{"formula": "Li3S3Sb", "sg": "Pna2_1", "case": "(100) facet, S-terminated, with Li beneath, from the bulk band edges", "xc": "r²SCAN", "electron affinity [eV]": 3.1}
{"formula": "GaNa3S3", "sg": "P2_1/c", "case": "(10-2) facet, Na-terminated, with Na beneath, from the bulk band edges", "xc": "r²SCAN", "electron affinity [eV]": 1.3}
{"formula": "CuInGeSe4", "sg": "I-4", "case": "(001) surface, ending in half a plane of Ge over 2 Se, from the bulk band edges", "xc": "HSE", "electron affinity [eV]": 4.1}
{"formula": "Sr2Zn2As3", "sg": "C2/m", "case": "(001) surface, ending in Sr over As, from the bulk band edges", "xc": "HSE", "electron affinity [eV]": 2.7}
{"formula": "luzonite-type In3GaAs4", "sg": "P-43m", "case": "(210) surface, ending in As over InGa, from the bulk band edges", "xc": "HSE", "electron affinity [eV]": 4.4}
{"formula": "Hg3ZnS4", "sg": "P-43m", "case": "(110) surface, ending in S over 2 Hg, from the bulk band edges", "xc": "HSE", "electron affinity [eV]": 5.3}
{"formula": "scheelite GdNbO4", "case": "(112) facet, O-terminated, with 2 O beneath, from the bulk band edges", "xc": "r²SCAN", "electron affinity [eV]": 3.2}
{"formula": "AuInSe2", "sg": "I-42m", "case": "(001) facet, Au-terminated, with 2 Se beneath, from the bulk band edges", "xc": "r²SCAN+rVV10", "electron affinity [eV]": 4.2}
{"formula": "Br6CdRb4", "sg": "R-3c", "case": "(10-11) facet, Br-terminated, with 2 Rb beneath, from the bulk band edges", "xc": "HSE", "electron affinity [eV]": 1.8}
{"formula": "BiMg3Sb", "sg": "P3m1", "case": "(0001) facet, terminated by a half layer of Mg, with Sb beneath, from the bulk band edges", "xc": "HSE", "electron affinity [eV]": 3.3}
{"formula": "O4RhSb", "sg": "I4_1md", "case": "(101) facet, Sb-terminated, with O beneath, from the bulk band edges", "xc": "r²SCAN", "electron affinity [eV]": 3.9}
{"formula": "AgGaSSe", "sg": "Cc", "case": "(11-1) facet, S-terminated, with Ga beneath, from the bulk band edges", "xc": "r²SCAN", "electron affinity [eV]": 4.8}
{"formula": "Ba5Br6O4Si", "sg": "C2/c", "case": "(001) facet, terminated by a half layer of Br, with Ba beneath, from the bulk band edges", "xc": "r²SCAN+rVV10", "electron affinity [eV]": 0.7}
{"formula": "Ca2O8Rh3", "sg": "C2/m", "case": "(31-1) facet, terminated by 2 O, with Rh beneath, from the bulk band edges", "xc": "r²SCAN", "electron affinity [eV]": 4.8}
{"formula": "CCaO5Te", "sg": "Pbca", "case": "(010) facet, O-terminated, with Ca beneath, from the bulk band edges", "xc": "HSE", "electron affinity [eV]": 2.1}
{"formula": "MgNiO2", "sg": "P4/mmm", "case": "(001) facet, MgO-terminated, with NiO beneath, from the bulk band edges", "xc": "r²SCAN+U", "electron affinity [eV]": 1.3}
{"formula": "Mn3SiO4F2", "sg": "Pnma", "case": "(210) surface, ending in Mn over F (out of OF), O (out of OF) and MnSiO2, from the bulk band edges", "xc": "HSE", "electron affinity [eV]": 1.7}
{"formula": "CdTe2Zn", "sg": "Cm", "case": "(11-1) facet, CdTe2Zn-terminated, with CdTe2Zn beneath, from the bulk band edges", "xc": "r²SCAN+rVV10", "electron affinity [eV]": 4.0}
{"formula": "KNdO8W2", "sg": "C2/m", "case": "(110) facet, O-terminated, with O and KNdO2 beneath, from the bulk band edges", "xc": "r²SCAN", "remark": "4f levels left out", "electron affinity [eV]": 2.4}
{"formula": "Bi3O7Ru", "sg": "C222_1", "case": "(111) facet, O-terminated, with O, 2 Bi (out of Bi2O) and O beneath, from the bulk band edges", "xc": "r²SCAN", "electron affinity [eV]": 4.4}
{"formula": "FeRbS2", "sg": "Immm", "case": "(010) facet, S-terminated, with Rb2Fe2S2 beneath, from the bulk band edges", "xc": "HSE", "electron affinity [eV]": 3.3}
{"formula": "orthorhombic perovskite CrO3Sc", "case": "(001) facet, terminated by 2 O, with O beneath, from the bulk band edges", "xc": "r²SCAN+U", "electron affinity [eV]": 2.7}
{"formula": "CuC2N3", "sg": "Cmcm", "case": "(100) surface, ending in CuC2N3 over CuC2N3, from the bulk band edges", "xc": "r²SCAN+rVV10", "electron affinity [eV]": 3.5}
{"formula": "Ba8H2OSb4", "sg": "I4/mmm", "case": "(101) facet, Ba-terminated, with Sb, Ba and H beneath, from the bulk band edges", "xc": "r²SCAN+rVV10", "electron affinity [eV]": 1.7}